Task: estimate the r²SCAN and r²SCAN+rVV10 result for Ta2Cu3Tl3S8 in C2.
Answer: electronic part of the relative permittivity (ε_el) 6.42, ε_0 − ε_∞ 9.91, refractive index 2.53, birefringence 0.157, sub-gap reflectivity R 0.188 and α_e 58.6 Å³ per formula unit

Q: What does HSE06 hybrid DFT give for BaIn2P4O14 in C2/c?
A: The electronic part of the relative permittivity (ε_el) is 2.69, the refractive index is 1.64, the birefringence is 0.023, the sub-gap reflectivity R is 0.059 and the α_e is 24.3 Å³ per formula unit.

Q: What does r²SCAN+U and HSE06 give for K2CoCr4O14·2H2O in P-1?
A: The electronic part of the relative permittivity (ε_el) is 3.00, the ε_0 − ε_∞ is 3.27, the refractive index is 1.73, the birefringence is 0.190, the sub-gap reflectivity R is 0.072 and the α_e is 34.6 Å³ per formula unit.

Task: estimate the r2SCAN meta-GGA result for Sn2B2O5 in P1.
Answer: electronic part of the relative permittivity (ε_el) 4.29, ε_0 − ε_∞ 9.05, refractive index 2.07, birefringence 0.053, sub-gap reflectivity R 0.122 and α_e 14.6 Å³ per formula unit

Task: estimate the r2SCAN meta-GGA result for calcium lanthanum sulphide in I-42d.
Answer: electronic part of the relative permittivity (ε_el) 6.63, ε_0 − ε_∞ 14.4, refractive index 2.57, birefringence 0.015, sub-gap reflectivity R 0.194 and α_e 25.7 Å³ per formula unit
Experimentally, CaLa2S4 (I-43d) has a refractive index of 2.6 (single crystal, long-wavelength electronic limit n_inf, extrapolated).

Task: estimate the r²SCAN+U and HSE06 result for SnSc2MnO6 in R3.
Answer: electronic part of the relative permittivity (ε_el) 4.02, ε_0 − ε_∞ 11.2, refractive index 2.01, birefringence 0.049, sub-gap reflectivity R 0.112 and α_e 14.2 Å³ per formula unit

Q: What does r2SCAN meta-GGA give for BaNb2O11P2 in R-3c?
A: The electronic part of the relative permittivity (ε_el) is 3.80, the ε_0 − ε_∞ is 21.7, the refractive index is 1.95, the birefringence is 0.093, the sub-gap reflectivity R is 0.104 and the α_e is 25.5 Å³ per formula unit.

Q: What does HSE06 hybrid DFT give for barium aluminum sulfide in Cccm?
A: The electronic part of the relative permittivity (ε_el) is 4.06, the refractive index is 2.02, the birefringence is 0.073, the sub-gap reflectivity R is 0.113 and the α_e is 21.4 Å³ per formula unit.

Q: What does r²SCAN and r²SCAN+rVV10 give for Ca4BiNTe in Cmcm?
A: The electronic part of the relative permittivity (ε_el) is 7.69, the ε_0 − ε_∞ is 9.56, the refractive index is 2.77, the birefringence is 0.101, the sub-gap reflectivity R is 0.221 and the α_e is 30.2 Å³ per formula unit.

Task: estimate the r²SCAN and r²SCAN+rVV10 result for C9H17NO6 in P21.
Answer: electronic part of the relative permittivity (ε_el) 2.50, ε_0 − ε_∞ 1.72, refractive index 1.58, birefringence 0.083, sub-gap reflectivity R 0.050 and α_e 20.1 Å³ per formula unit

Q: What does HSE06 hybrid DFT give for cubic perovskite PdRbF3?
A: The electronic part of the relative permittivity (ε_el) is 3.18, the refractive index is 1.78, the birefringence is 0.000, the sub-gap reflectivity R is 0.079 and the α_e is 7.99 Å³ per formula unit.

Task: estimate the HSE06 hybrid DFT result for C6H4Cu2N2S2 in Ama2.
Answer: electronic part of the relative permittivity (ε_el) 3.89, refractive index 1.97, birefringence 0.467, sub-gap reflectivity R 0.107 and α_e 22.7 Å³ per formula unit